Computed values

1. monoclinic N<sub>2</sub>OZr<sub>2</sub> [C2/m, no. 12], (0 1 0) face, slab thickness = 8.5 Å: LDA ionization potential 4.99 eV
2. orthorhombic O<sub>8</sub>SiTiZr<sub>2</sub> [Cmm2, no. 35], point defect Nb<sub>Zr</sub> (site 1 of 2), substitution level 1/8: r²SCAN net spin moment of the cell 1 μB, largest spin moment on one atom 0.420 μB
3. tetragonal Ag<sub>2</sub>Au<sub>9</sub>Pd [P4/mmm, no. 123], point defect V<sub>Ag</sub><sup>0</sup>, calculated in a cell of 24 atoms: LDA density of states within about 0.4 eV of the Fermi level 0.314 states/eV per atom
4. monoclinic Cs<sub>2</sub>Se<sub>4</sub>Sn<sub>2</sub>Sr [C2/m, no. 12]: r²SCAN calculated widest gap near the Fermi level 1.019 eV, calculated gap between filled and empty levels 1.019 eV
5. t-LaNbO<sub>4</sub>, point defect Re<sub>Nb</sub>, substitution level 1/8: vdW-DF2 net spin moment of the cell 2 μB, largest spin moment on one atom 1.239 μB
6. trigonal AlCo<sub>4</sub>W [P-3m1, no. 164]: PBEsol volume 11.5 Å³/atom
7. orthorhombic Nb<sub>13</sub>Rh<sub>3</sub> [Amm2, no. 38], point defect Ag<sub>Rh</sub> (next to 12 Nb and 2 Rh), substitution level 1/6: BLYP density of states within about 0.4 eV of the Fermi level 0.881 states/eV per atom
8. monoclinic As<sub>2</sub>Mo [P2<sub>1</sub>, no. 4]: PBEsol calculated band gap 0.00 eV [experiment: As2Mo (C2/m): band gap 0 eV (a metal, no gap)]
9. tetragonal Mo<sub>3</sub>Ta<sub>2</sub>Ti [P4/mmm, no. 123]: LDA density of states within about 0.2 eV of the Fermi level 1.116 states/eV per atom
10. trigonal ordered Mg<sub>0.375</sub>Zn<sub>0.625</sub>S [P3m1, no. 156], point defect As<sub>S</sub> (site 5 of 8), substitution level 1/24: HSE06 (remark: doubtful: it includes the strain energy of another functional's geometry) substitution energy 3.76 eV
11. tetragonal AsIn<sub>4</sub>PSb<sub>2</sub> [I-4, no. 82]: LDA energy of mixing from In2PSb and In2AsSb in the I-42d structure 0.751 meV/atom
12. orthorhombic Hf<sub>2</sub>N<sub>2</sub>TiZr [Amm2, no. 38]: HSE06 density of states within about 0.2 eV of the Fermi level 0.331 states/eV per atom